Calculations on hexagonal HfTaN₂ (P6̄m2, No. 187) with DFT (PBE) yield a DOS within ~0.2 eV of EF of 0.483 states/eV per atom and a ⟨vF⟩ of 3.545 10⁵ m/s.
Calculations on monoclinic SnGeS₂ (Cm, No. 8) with DFT-LDA yield a mean distance between the sulfur site and the 6 closest atoms of 2.760 Å.
With DFT-LDA, we obtain for orthorhombic Hf₃TiN₄ (Cmmm, No. 65) (+2% biaxial strain in the (100) plane) a DOS within ~0.2 eV of EF of 0.369 states/eV per atom.
Calculations on cubic zinc oxide (ZnO) (F4̄3m, No. 216) with HSE06@PBE yield a computed direct band gap of 2.540 eV. In experiments on it, the band gap is 3.27 eV (zinc blende).